| Formula | Space group | Functional | Result | observed |
|---|---|---|---|---|
| NaVWO6 | P-1, No. 2 | hybrid DFT (HSE06) | calculated least direct gap 4.37 eV | - |
| KAs | P212121 | hybrid DFT (HSE06) | calculated least direct gap 1.37 eV | - |
| PdPtI4 | R-3 | HSE06+D3 | calculated least direct gap 1.41 eV; calculated band gap with spin-orbit coupling 1.21 eV; density 7.25 g/cm³; energy above competing phases 80 meV/atom | - |
| MgIn2Se4 | P2_1/m, No. 11 | r²SCAN+rVV10 | calculated least direct gap 1.46 eV | - |
| BaLuCuTe3 | Cmcm, No. 63 | hybrid DFT (HSE06) | calculated least direct gap 1.49 eV | - |
| zircon-type ScPO4 | I4_1/amd, No. 141 | DFT (r2SCAN) | calculated least direct gap 5.42 eV | - |
| EuGdAlO4 | I4mm, No. 107 | DFT (PBE) | calculated least direct gap 0.09 eV | - |
| BaNiP2 | Pmma, No. 51 | hybrid DFT (HSE06) | calculated least direct gap 1.27 eV | - |
| NaCuZnTe2 | I-4m2, No. 119 | hybrid DFT (HSE06) | calculated least direct gap 1.60 eV | - |
| Na3LiW2O8 | R-3m | hybrid DFT (HSE06) | calculated least direct gap 6.80 eV; density 5.20 g/cm³; energy above competing phases 29 meV/atom | - |
| chalcopyrite ZnSnP2 | - | hybrid DFT (HSE06) | calculated least direct gap 1.68 eV | band gap 1.45 eV (chalcopyrite) |
| K3Cu3MnF12 | C2/c | hybrid DFT (HSE06) | calculated least direct gap 3.82 eV; density 3.66 g/cm³ | - |
| LiCa2AuN2 | P42/mnm | hybrid DFT (HSE06) | calculated least direct gap 1.75 eV | - |
| NiCoMoO6 | P312 | r²SCAN+U | calculated least direct gap 1.17 eV | - |
| tetragonal rutile VO2 | - | r²SCAN+U+rVV10 | calculated least direct gap 0.66 eV | - |
| MoSCl | P-1, No. 2 | hybrid DFT (HSE06) | calculated least direct gap 1.69 eV | - |
| Ag2FeTeO6 | P1, No. 1 | DFT (r2SCAN) | calculated least direct gap 0.36 eV | - |
| LiBaAs | P6_3/mmc, No. 194 | hybrid DFT (HSE06) | calculated least direct gap 1.54 eV | - |
| SnB6O4N4 | C2, No. 5 | DFT (r2SCAN) | calculated least direct gap 4.00 eV | - |
| CsBiZrS4 | Pmc2_1, No. 26 | r²SCAN+rVV10 | calculated least direct gap 1.65 eV | - |
| Cs2PdBi2 | Cmcm, No. 63 | DFT (PBE) | calculated least direct gap 0.72 eV | - |
| BeMoN2 | P6_3mc, No. 186 | hybrid DFT (HSE06) | calculated least direct gap 1.92 eV | - |
| LiAsF6 | R-3, No. 148 | hybrid DFT (HSE06) | calculated least direct gap 8.37 eV; density 3.23 g/cm³; energy above competing phases -120 meV/atom | - |
| EuB2OF6 | P1, No. 1 | r²SCAN+rVV10 | calculated least direct gap 2.29 eV | - |